Calculated properties

Within RPBE, Mn_Si at the Σ11 (113)[1-10] symmetric tilt grain boundary in CaF2-type NiSi₂ (one solute atom per 0.72 nm²) (remark: not checked against measurements; the cut leaves faces that lie above the crystal's plain ones) is found to have a Rice-Wang change in cleavage work per impurity atom (negative when embrittling), impurity left in place on cleavage of 1.39 eV.
tantalum at the Σ5 (210)[001] symmetric tilt grain boundary in bcc tungsten (one solute atom per 0.90 nm²) was studied in DFT (PBEsol) (remark: only its sign in r2SCAN was checked against measurements), where its Rice-Wang change in cleavage work per impurity atom (negative when embrittling), impurity left in place on cleavage equals 0.06 eV.
Within r2SCAN meta-GGA, S at the Σ7 (0001) twist grain boundary in hcp Ru (one solute atom per 1.33 nm²) (remark: only its sign was checked against measurements) is found to have a Rice-Wang change in cleavage work per impurity atom (negative when embrittling), impurity left in place on cleavage of -1.64 eV and a ΔW_sep (solute at its as-cleaved surface site) of -0.20 J/m2.
Within RPBE, metastable Al-terminated θ-CuAl₂(001)/N-terminated WC-type TaN(0001) coincidence interface with Si substituting for Cu (one solute atom per 1.08 nm², matched at 3:15 surface cells, rotated by 15°, TaN strained by 0.1% and -3.7%) (remark: the same calculation in r2SCAN missed its lab check; an idealized interface, with no sites tried inside the TaN; the clean interface may be only metastable; a lower structure may exist; the fracture surfaces are metastable; a lower, rearranged form isn't counted; may depend strongly on the coverage; the conductor would break within itself first) is found to have a change in Griffith work of interfacial separation per solute atom (Rice-Wang, negative if embrittling), solute on the CuAl₂ fracture surface of 0.54 eV.
Ge segregated to the coincidence interface between Ru(0001) and Si-terminated 3C-SiC(111) (one solute atom per 0.76 nm², matched at 4:3 surface cells, rotated by 30°, SiC strained by 1.4% and 1.4%) was studied in r2SCAN meta-GGA (remark: this method missed its lab check; an idealized interface, with no sites tried inside the SiC; includes a transfer of charge that parted faces wouldn't have), where its change in Griffith work of interfacial separation per solute atom (Rice-Wang, negative if embrittling), solute on the SiC fracture surface equals -0.75 eV and its change in ideal work of separation per unit area on solute segregation, solute remaining on the SiC surface equals -0.16 J/m2.
Co substituting for Al at the coincidence interface of RuAl(110) with Si-terminated 3C-SiC(111) (one solute atom per 1.64 nm², matched at 13:20 surface cells, rotated by 16.1°, SiC strained by 0.8% and -1.3%) was studied in DFT (PBEsol) (remark: the same calculation in r2SCAN missed its lab check; an idealized interface, with no sites tried inside the SiC), where its change in Griffith work of interfacial separation per solute atom (Rice-Wang, negative if embrittling), solute on the RuAl fracture surface equals 0.79 eV.
Within r2SCAN meta-GGA, interfacial W in coherently matched Rh(111)/Ru(0001) (one solute atom per 0.75 nm², matched at 1:1 surface cells, rotated by 0°, Ru strained by -0.6% and -0.6%) (remark: this method missed its lab check; an idealized interface, with no sites tried inside the Ru; the host has moments that may be an artifact; the conductor would break within itself first) is found to have a change in Griffith work of interfacial separation per solute atom (Rice-Wang, negative if embrittling), solute on the rhodium fracture surface of -0.54 eV and a change in the Griffith work of interfacial separation due to the solute (solute on the Rh fracture surface) of -0.12 J/m2.
W at the Cu(111)/TiN(111) coincidence interface with N-terminated TiN (one solute atom per 0.66 nm², matched at 4:3 surface cells, rotated by 30°, TiN strained by -2.4% and -2.4%) was studied in RPBE (remark: the same calculation in r2SCAN missed its lab check; an idealized interface, with no sites tried inside the TiN; the two sides sheared, so it depends on the coverage), where its change in Griffith work of interfacial separation per solute atom (Rice-Wang, negative if embrittling), solute on the copper fracture surface equals 2.01 eV.
Al-for-Ta substitution at the (11-22) twin interface in WC-type TaN (one solute atom per 0.84 nm²) was studied in DFT (PBEsol) (remark: not checked against measurements), where its Δ(2γ_int) per solute atom in the Rice-Wang model, solute at its most stable site on either fracture surface (negative = embrittling) equals -1.31 eV.
Within RPBE, Mg at the fcc Rh Σ5 (310)[001] symmetric tilt GB (one solute atom per 0.91 nm²) (remark: only its sign in r2SCAN was checked against measurements) is found to have a Rice-Wang change in cleavage work per impurity atom (negative when embrittling), impurity left in place on cleavage of -0.07 eV.
interstitial C at the Σ3 (111)[1-10] symmetric tilt grain boundary in CsCl-type RuAl (one solute atom per 0.62 nm²) was studied in DFT (PBEsol) (remark: not checked against measurements; the fracture surfaces are metastable), where its Δ(2γ_int) per solute atom in the Rice-Wang model, solute at its most stable site on either fracture surface (negative = embrittling) equals -1.91 eV.
Cl-segregated Ru(0001)/α-quartz SiO₂(0001) coincidence interface, O-terminated (one solute atom per 0.82 nm², matched at 13:4 surface cells, rotated by 13.9°, SiO2 strained by -0.9% and -0.9%) was studied in r2SCAN meta-GGA (remark: this method missed its lab check; an idealized interface, with no sites tried inside the SiO2; a lower, rearranged form isn't counted; may depend strongly on the coverage; the fracture surfaces are metastable; the bare oxygen-rich face may have a lower form), where its change in Griffith work of interfacial separation per solute atom (Rice-Wang, negative if embrittling), solute on the ruthenium fracture surface equals -2.68 eV and its change in the Griffith work of interfacial separation due to the solute (solute on the Ru fracture surface) equals -0.52 J/m2.
Ti at the coincidence interface of Ir(111) with Ti(0001) (one solute atom per 1.02 nm², matched at 16:13 surface cells, rotated by 13.9°, Ti strained by 2.7% and 2.7%) was studied in DFT (PBEsol) (remark: the same calculation in r2SCAN missed its lab check; an idealized interface, with no sites tried inside the Ti; the interface's composition is only metastable; the conductor would break within itself first), where its change in Griffith work of interfacial separation per solute atom (Rice-Wang, negative if embrittling), solute on the iridium fracture surface equals -0.41 eV.
Within r2SCAN meta-GGA, θ-CuAl₂ (112)[1-10] STGB with interstitial N (one solute atom per 0.83 nm²) (remark: not checked against measurements; it's nearly two separate defects in one place; on the faces it's nearly two separate defects; the fracture surfaces are metastable; may depend strongly on the coverage) is found to have a Rice-Wang change in cleavage work per impurity atom (negative when embrittling), impurity left in place on cleavage of 0.57 eV, a ΔW_sep (solute at its as-cleaved surface site) of 0.11 J/m2 and an E_seg^FS of an interstitial solute from bulk CuAl₂, solute kept at its as-cleaved position (negative = bound) of 0.50 eV.
Within DFT (PBEsol), Ta at the Σ9 (111)/(-1-15)[1-10] ATGB of fcc Cu (one solute atom per 1.00 nm²) (remark: only its sign in r2SCAN was checked against measurements) is found to have a Rice-Wang change in cleavage work per impurity atom (negative when embrittling), impurity left in place on cleavage of 0.93 eV.
Within r2SCAN meta-GGA, Si-segregated Ir(111)/TiN(001) coincidence interface (one solute atom per 1.02 nm², matched at 16:11 surface cells, rotated by 4.3°, TiN strained by 3.6% and 0.3%) (remark: this method missed its lab check; an idealized interface, with no sites tried inside the TiN) is found to have a change in Griffith work of interfacial separation per solute atom (Rice-Wang, negative if embrittling), solute on the TiN fracture surface of 1.68 eV and a change in ideal work of separation per unit area on solute segregation, solute remaining on the TiN surface of 0.26 J/m2.
Ge at the Rh(111)/TiN(111) coincidence interface with N-terminated TiN (one solute atom per 1.00 nm², matched at 16:13 surface cells, rotated by 13.9°, TiN strained by -0.4% and -0.4%) was studied in r2SCAN meta-GGA (remark: this method missed its lab check; an idealized interface, with no sites tried inside the TiN; the host has moments that may be an artifact), where its change in Griffith work of interfacial separation per solute atom (Rice-Wang, negative if embrittling), solute on the TiN fracture surface equals -0.36 eV and its change in ideal work of separation per unit area on solute segregation, solute remaining on the TiN surface equals -0.06 J/m2.
Within r2SCAN meta-GGA, Ni at the Rh/TaN coincidence phase boundary, (111) plane of Rh against the N-terminated (0001) plane of WC-type TaN (one solute atom per 1.00 nm², matched at 16:13 surface cells, rotated by 13.9°, TaN strained by 1.5% and 1.5%) (remark: this method missed its lab check; an idealized interface, with no sites tried inside the TaN; the host has moments that may be an artifact; the fracture surfaces are metastable) is found to have a change in Griffith work of interfacial separation per solute atom (Rice-Wang, negative if embrittling), solute on the TaN fracture surface of 0.36 eV and a change in ideal work of separation per unit area on solute segregation, solute remaining on the TaN surface of 0.06 J/m2.
substitutional Si on a Ni site at the metastable NiAl(110)/N-terminated wurtzite AlN(000-1) coincidence interface (one solute atom per 0.93 nm², matched at 8:11 surface cells, rotated by 12.4°, AlN strained by 3.7% and -2.7%) was studied in DFT (PBEsol) (remark: the same calculation in r2SCAN missed its lab check; an idealized interface, with no sites tried inside the AlN; the clean interface may be only metastable; the conductor would break within itself first; the fracture surfaces are metastable), where its change in Griffith work of interfacial separation per solute atom (Rice-Wang, negative if embrittling), solute on the NiAl fracture surface equals -0.62 eV.
F at the coincidence interface of Cu(111) with Ta-terminated trigonal Ta2N(0001) (one solute atom per 0.72 nm², matched at 13:9 surface cells, rotated by 13.9°, Ta2N strained by -1.2% and -1.2%) was studied in RPBE (remark: the same calculation in r2SCAN missed its lab check; an idealized interface, with no sites tried inside the Ta2N; the conductor would break within itself first), where its change in Griffith work of interfacial separation per solute atom (Rice-Wang, negative if embrittling), solute on the Ta₂N fracture surface equals -2.55 eV.
Within DFT (PBEsol), Cu substituting for Ti at the Σ13 (510)[001] symmetric tilt grain boundary in rock-salt TiN (one solute atom per 0.91 nm²) (remark: not checked against measurements) is found to have a Δ(2γ_int) per solute atom in the Rice-Wang model, solute at its most stable site on either fracture surface (negative = embrittling) of -0.68 eV.
Ga-segregated Mo(110)/TiN(001) coincidence interface (one solute atom per 0.84 nm², matched at 12:10 surface cells, rotated by 26.2°, TiN strained by -1.9% and -4.1%) was studied in RPBE (remark: the same calculation in r2SCAN missed its lab check; an idealized interface, with no sites tried inside the TiN; the fracture surfaces are metastable), where its change in Griffith work of interfacial separation per solute atom (Rice-Wang, negative if embrittling), solute on the molybdenum fracture surface equals -1.81 eV.
Within DFT (PBEsol), As-doped Σ3 (111)[1-10] symmetric tilt grain boundary in bcc Mo (one solute atom per 0.69 nm²) (remark: only its sign in r2SCAN was checked against measurements) is found to have a Δ(2γ_int) per solute atom in the Rice-Wang model, solute at its most stable site on either fracture surface (negative = embrittling) of -1.49 eV.
Within RPBE, Co solute atom at a CSL interface of Cu(111) and Ti(0001) (one solute atom per 0.66 nm², matched at 4:3 surface cells, rotated by 30°, Ti strained by -0.6% and -0.6%) (remark: the same calculation in r2SCAN missed its lab check; an idealized interface, with no sites tried inside the Ti; the conductor would break within itself first) is found to have a change in Griffith work of interfacial separation per solute atom (Rice-Wang, negative if embrittling), solute on the titanium fracture surface of -0.29 eV.
Ti_Si at the (114)[1-10] symmetric tilt grain boundary in C11b MoSi₂ (one solute atom per 0.81 nm²) was studied in r2SCAN meta-GGA (remark: not checked against measurements; the host has moments that may be an artifact; the fracture surfaces are metastable), where its Δ(2γ_int) per solute atom in the Rice-Wang model, solute at its most stable site on either fracture surface (negative = embrittling) equals 0.39 eV, its change in ideal work of separation per area, solute in its most stable free-surface site on either side equals 0.08 J/m2 and its FS segregation energy of the solute from a substitutional site in bulk MoSi₂, minimum-energy site on either fracture surface (negative = bound) equals -1.10 eV.
Within DFT (PBEsol), Al substituting for Si at the coincidence interface of tetragonal MoSi2(110) with Si-terminated 3C-SiC(111) (one solute atom per 0.71 nm², matched at 4:9 surface cells, rotated by 0.1°, SiC strained by -2% and -2.3%) (remark: the same calculation in r2SCAN missed its lab check; an idealized interface, with no sites tried inside the SiC) is found to have a change in Griffith work of interfacial separation per solute atom (Rice-Wang, negative if embrittling), solute on the MoSi₂ fracture surface of -0.18 eV.
Within RPBE, Ru substituting for Ti at the coincidence interface of C54 TiSi2(001) with Ti-terminated TiN(111) (one solute atom per 1.38 nm², matched at 7:19 surface cells, rotated by 4.2°, TiN strained by -3.1% and -3.6%, with a the shortest axis and c the longest) (remark: the same calculation in r2SCAN missed its lab check; an idealized interface, with no sites tried inside the TiN; the host has moments that may be an artifact; the interface was relaxed in a higher electronic state; the conductor would break within itself first) is found to have a change in Griffith work of interfacial separation per solute atom (Rice-Wang, negative if embrittling), solute on the TiN fracture surface of 1.82 eV.
Within r2SCAN meta-GGA, Ge-doped Σ5 (001) twist grain boundary in fcc Ir (one solute atom per 0.74 nm²) (remark: only its sign was checked against measurements) is found to have a Rice-Wang change in cleavage work per impurity atom (negative when embrittling), impurity left in place on cleavage of -1.24 eV and a ΔW_sep (solute at its as-cleaved surface site) of -0.27 J/m2.
Within RPBE, Ru-for-Al substitution at the Al₃Sc(111)‖w-AlN(000-1) (N-terminated) coincidence interface (one solute atom per 1.16 nm², matched at 4:13 surface cells, rotated by 13.9°, AlN strained by 3.2% and 3.2%) (remark: the same calculation in r2SCAN missed its lab check; an idealized interface, with no sites tried inside the AlN; the conductor would break within itself first; the fracture surfaces are metastable) is found to have a change in Griffith work of interfacial separation per solute atom (Rice-Wang, negative if embrittling), solute on the Al₃Sc fracture surface of 0.49 eV.
Within DFT (PBEsol), substitutional Ru on Al sites at the Al₃Sc(111)/O-terminated α-quartz SiO₂(0001) coincidence interface (one solute atom per 0.87 nm², matched at 3:4 surface cells, rotated by 30°, SiO2 strained by 1.7% and 1.7%) (remark: the same calculation in r2SCAN missed its lab check; an idealized interface, with no sites tried inside the SiO2; the partner has distorted; a lower structure may exist; the conductor would break within itself first; the fracture surfaces are metastable; the bare oxygen-rich face may have a lower form) is found to have a change in Griffith work of interfacial separation per solute atom (Rice-Wang, negative if embrittling), solute on the Al₃Sc fracture surface of 0.26 eV.
Within r2SCAN meta-GGA, Mg at the coincidence interface of Ir(111) with bcc Ta(110) (one solute atom per 0.77 nm², matched at 6:5 surface cells, rotated by 19.5°, Ta strained by 0.8% and -1.3%) (remark: this method missed its lab check; an idealized interface, with no sites tried inside the Ta; the conductor would break within itself first) is found to have a change in Griffith work of interfacial separation per solute atom (Rice-Wang, negative if embrittling), solute on the iridium fracture surface of -0.69 eV and a change in the Griffith work of interfacial separation due to the solute (solute on the Ir fracture surface) of -0.14 J/m2.
Within RPBE, interfacial S at coincident Mo(110)/w-AlN(000-1) (N-terminated) (one solute atom per 0.84 nm², matched at 6:5 surface cells, rotated by 19.5°, AlN strained by 1.4% and -0.6%) (remark: the same calculation in r2SCAN missed its lab check; an idealized interface, with no sites tried inside the AlN; includes a transfer of charge that parted faces wouldn't have) is found to have a change in Griffith work of interfacial separation per solute atom (Rice-Wang, negative if embrittling), solute on the AlN fracture surface of -0.69 eV.